Simulation summary

crystal	system	functional	remark	result
Sn_Zn-H complex near the a-Al₂O₃/a-InGaZn₄O₇ interface	in the amorphous InGaZn₄O₇, 0.3 Å away from interface 1	HISS	one site in one model; a metastable level in HSE06; the same calculation in HSE06 missed its lab check	trap energy E_T − E_V for the +2/+1 transition, with respect to the a-InGaZn₄O₇ valence band 1.86 eV
an O vacancy with added N near the interface of amorphous HfO2 on amorphous InGaZn4O7	2.7 Å into the amorphous InGaZn4O7 from interface 1	TASK	one site in one model; includes a wider rearrangement of the stack; the same calculation in HSE06 missed its lab check	trap energy E_T − E_V for the +3/+2 transition, with respect to the a-InGaZn₄O₇ valence band 1.01 eV